Computed values

[r2SCAN] orthorhombic YbNiSn(101) surface in Pnma (remark: on (101), nearest to Ni): CH4 dissociated-state energy with the fragments next to each other (r2SCAN meta-GGA) = -0.12 eV
[r2SCAN+rVV10] orthorhombic Co2NS4 in Pca21: formation energy = -0.41 eV atom⁻¹
[r2SCAN+rVV10] rhombohedral Rb2BaO2(0001) surface in R-3m: semilocal ionization energy = 1.20 eV, semilocal electron affinity χ = E_vac − E_C = 0.03 eV
[r2SCAN] monoclinic AcNiC2 in Cc: theoretical density = 8.63 g/cm3, E_hull (compound itself excluded from the hull) = 34 meV atom⁻¹, atomization energy per atom = 6.05 eV atom⁻¹, DOS(E_F) = 0.41 per eV per atom
[learned potential, on a structure that it relaxed and DFT didn't] Hf2Se3 in P63/mmc, (0001) surface, slab: large: O adsorption energy from a machine-learned potential (geometry optimized with that potential, not DFT) = -0.68 eV
[r2SCAN+U] tetragonal K2NiO2 in I4/mmm: max. atomic moment = 1.36 Bohr magnetons, spontaneous magnetization = 0.00 T, min(E_non-FM) − E_FM = -6 meV per magnetic atom
[r2SCAN] triclinic Y7AlTcSi7O28(-221) surface in P1: γ_surf = 1.22 J/m^2
[r2SCAN] tetragonal SrFe2As2(103) surface in I4/mmm: γ_surf = 0.71 J/m^2
[r2SCAN] Cu3TaTe4 in P-43m: modulus of rigidity (G) = 23 GPa, E = 56 GPa
[HSEsol] monoclinic Ba16Al7TiGeSb7S40 in Cm: computed band gap E_g = 2.02 eV
[r2SCAN] cubic Zr2CO in Fd-3m: bulk modulus B_0 = 212 GPa
[r2SCAN+rVV10] tetragonal MgZr4Pt4Au2Pb4Sn(132) surface in I-4 (remark: may be polar): γ_surf = 1.47 J/m^2